MACE-MPA-0 (machine-learned potential) predicts that a neutral As-on-Mn antisite in MnRhAs in P63mc (36-atom cell, from the pure elements) has a defect formation enthalpy ΔHf of 0.96 eV.
PET-OMAD-S (machine-learned potential) gives a neutral Zr-on-Mg antisite in MgZr3Ti2 in P4/mmm (24-atom cell, from the pure elements) a defect formation enthalpy ΔHf of 0.43 eV.
PET-MAD-S 1.6 (machine-learned potential) predicts that the neutral Sb vacancy (V_Sb) (site 2 of 2) in Ca8PSb5 in I-4 (28-site supercell, all Δμ = 0 relative to the elemental phases) has a defect formation enthalpy ΔHf of 0.75 eV.
HSE predicts that a neutral Zn self-interstitial (Zn_i) in LaPt2Zn2 in P4/mmm (30-site supercell, all Δμ = 0 relative to the elemental phases) (remark: doubtful: it includes the strain energy of another functional's geometry) has a defect formation enthalpy ΔHf of 1.26 eV.
HSE predicts that a neutral H interstitial (H_i) in A15 SiW3 (32-atom host supercell, Si-rich regime) (remark: doubtful: it includes the strain energy of another functional's geometry) has a defect formation enthalpy ΔHf of 1.43 eV.
DFT-LDA predicts that a neutral B interstitial (B_i) in CInZr3 in Pm-3m (40-site supercell, all Δμ = 0 relative to the elemental phases) (remark: doubtful: it includes the strain energy of another functional's geometry) has a defect formation enthalpy ΔHf of 0.05 eV.
GGA-PBEsol predicts that the neutral Al vacancy (V_Al) in Al4CoNi2Ti in P4/mmm (32-site supercell, all Δμ = 0 relative to the elemental phases) has a defect formation enthalpy ΔHf of 2.21 eV.
PET-OMAD-S (machine-learned potential) predicts that the neutral Ga vacancy (Vac_Ga) in GaIrV6 in Pm-3 (32-site supercell, all Δμ = 0 relative to the elemental phases) has a defect formation enthalpy ΔHf of 3.55 eV.
MS0 predicts that the neutral S vacancy (V_S) (site 3 of 4) in Cd3Mg3S4Te2 in Cm (36-site supercell, all Δμ = 0 relative to the elemental phases) (remark: doubtful: it includes the strain energy of another functional's geometry) has a defect formation enthalpy ΔHf of 2.94 eV.
r²SCAN predicts that a neutral O interstitial (O_i) in AlInN4Y2 in Pm (32-site supercell, all Δμ = 0 relative to the elemental phases) has a defect formation enthalpy ΔHf of -2.01 eV.
GGA-PBEsol predicts that neutral antisite Ir on the Te sublattice (Ir_Te) (site 2 of 2) in Ir3La8SeTe4 in R-3m (32-site supercell, all Δμ = 0 relative to the elemental phases) has a defect formation enthalpy ΔHf of 3.56 eV.
r2SCAN+D3(BJ) gives a neutral Ga-on-Ag antisite in LaAu4AgGa2 in R-3m (32-atom cell, from the pure elements) (remark: doubtful) a defect formation enthalpy ΔHf of -0.23 eV.
SCAN predicts that a neutral H interstitial (H_i) in magnesium germanide in P31m (27-atom host supercell, Ge-rich regime) (remark: doubtful: it includes the strain energy of another functional's geometry) has a defect formation enthalpy ΔHf of 0.33 eV.
GGA-PBEsol predicts that neutral antisite Si on the Ge sublattice (Si_Ge) (site 8 of 9) in Ge9Si5 in Cm (42-atom host supercell, Si-rich regime) has a defect formation enthalpy ΔHf of 0.03 eV.
vdW-DF-C09 gives a neutral Hf self-interstitial (Hf_i) in Hf2Se3 in P-31c (40-atom host supercell, Hf-rich regime) (remark: doubtful: it includes the strain energy of another functional's geometry) a defect formation enthalpy ΔHf of 0.92 eV.
PET-OMAD-S (machine-learned potential) gives a neutral Nb-on-V antisite (next to 8 V) in NbV5Mo2 in I4/mmm (32-atom cell, from the pure elements) a defect formation enthalpy ΔHf of 0.11 eV.
r²SCAN gives the neutral Sc vacancy (V_Sc) (next to 3 S and 2 Se) in S4Sc8Se3 in C2/m (30-site supercell, all Δμ = 0 relative to the elemental phases) a defect formation enthalpy ΔHf of 0.99 eV.
GGA-PBEsol gives a neutral Ir self-interstitial (Ir_i) in B2BaIrRh in I-4m2 (25-site supercell, all Δμ = 0 relative to the elemental phases) a defect formation enthalpy ΔHf of 0.26 eV.
HSE gives neutral antisite Sc on the Al sublattice (Sc_Al) in Al2GaN5Sc2 in R-3m (40-site supercell, all Δμ = 0 relative to the elemental phases) (remark: doubtful: it includes the strain energy of another functional's geometry) a defect formation enthalpy ΔHf of -1.38 eV.
SevenNet-0 (machine-learned potential) gives neutral antisite Ga on the Zr sublattice (Ga_Zr) (6-fold site) in C3GaZr4 in P63/mmc (48-site supercell, all Δμ = 0 relative to the elemental phases) a defect formation enthalpy ΔHf of 4.06 eV.
HSE predicts that the neutral O vacancy (V_O) (site 3 of 3) in BaCaHf2O6 in Imm2 (30-site supercell, all Δμ = 0 relative to the elemental phases) (remark: doubtful) has a defect formation enthalpy ΔHf of 6.69 eV.
r²SCAN gives a neutral Al vacancy in InGaAlP3 in Cc (36-atom cell, from the pure elements) a defect formation enthalpy ΔHf of 5.34 eV.
r²SCAN gives a neutral Mn-on-Pt antisite in MnCoPtZn in F-43m (32-atom cell, from the pure elements) a defect formation enthalpy ΔHf of 1.76 eV.
GGA-PBEsol predicts that the neutral Sc vacancy (V_Sc) (12-fold site) in P2RuSc6 in P31m (27-site supercell, all Δμ = 0 relative to the elemental phases) has a defect formation enthalpy ΔHf of 1.69 eV.